1. chalcopyrite MgGeAs2, at 2 GPa: PBEsol average volume per atom 24 Å^3/atom
2. paramontroseite VO2 (Pnma), -0.8% isotropic strain within the (010) plane: r²SCAN DOS within ~0.4 eV of EF 0.411 states/eV per atom, near-EF spin polarization 99.92 %, highest spin moment of any atom 0.842 μ_B, strain energy per atom 0.753 meV per atom, average of the two in-plane principal stresses (tension taken as positive) -1.420 GPa
3. TiReFe4 (F-43m): PBEsol+DMFT largest screened d-shell local moment in the paramagnetic phase 0.992 μ_B, largest instantaneous d-shell magnetic moment 2.052 μ_B, quasi-particle mass in units of the bare band mass 2.147
4. Zr2VCr2N5 (R3m): SevenNet-l3i5 (machine-learned potential) bulk modulus B0 270 GPa